Crystal & Symmetry & Case & Theory & Remark & Result & lab value \\
\hline
Cu2SnGeO6 & R3 & - & GGA-PBE & - & D_calc 6.265 g/cm³; average nearest-neighbor distance 1.981 angstrom; lattice parameter a 5.215 angstrom; c-axis lattice parameter 13.99 angstrom; mean first-shell distance at the Cu site 2.094 angstrom & - \\
In4PAs2Sb & P3m1 & - & GFN1-xTB (tight binding) & - & volume per atom 29 Å³ per atom & - \\
Mg8S7Se & P3m1, No. 156 & +1% strain applied along the [0001] axis & HSE06@PBE & - & calculated band gap 3.6 eV & - \\
KRbH2 & P4/mmm, No. 123 & - & r²SCAN & without LO-TO splitting & highest-frequency Γ mode without LO–TO splitting 798 cm⁻¹ & - \\
KNiBO3 & P2_12_12_1, No. 19 & - & r²SCAN & - & largest local spin magnetic moment μ_spin 1.640 μ_B & - \\
Pt3S2Se4 & P-3m1, No. 164 & - & r2SCAN+D3(BJ)+SOC & doubtful & N(E) within ~0.2 eV of EF 0.131 states/eV per atom & - \\
moganite (silicon(IV) oxide) & C2/c, No. 15 & +2% strain applied along the [001] axis & r²SCAN & - & conduction-band effective mass 0.50 mₑ & SiO2 (amorphous): electron mass 0.5 m_e (film, tunnelling effective mass, thermally grown thin oxide, Fowler-Nordheim tunnelling) \\
Hf3Si3N8 & R-3m, No. 166 & - & PET-MAD-S 1.6+D3(BJ) (machine-learned potential) & - & E_form -1.3 eV/atom & - \\